compound; space group; system; method; substitution energy E_sub [eV]
Pd₅Si; Cmcm; Al at the Si position (Al(Si)), sublattice concentration 1/6; MACE-MPA-0 (machine-learned potential); -0.31